First-principles data

HSE06 on r²SCAN geometries gives an O atom (bonded to 4 Zn; 3.35 Å from the defect) at an O vacancy (charge 0; the missing O was bonded to 1 In and 2 Zn; nearest metals Zn at 1.6 Å, Zn at 1.6 Å, In at 1.9 Å, Zn at 3.3 Å and Zn at 3.4 Å) in amorphous In-Zn oxide (In:Zn = 1:2) (remark: such values missed their lab check; a learned potential made the glass) a quadrupole coupling C_Q of ¹⁷O of 4.40 MHz.